{"formula": "orthorhombic NF3", "sg": "Pnma", "case": "(430) surface", "xc": "r²SCAN+rVV10", "surface energy [J/m2]": 0.09}
{"formula": "YMg2SbO6", "sg": "C2/m", "case": "(131) surface", "xc": "r²SCAN", "surface energy [J/m2]": 1.08}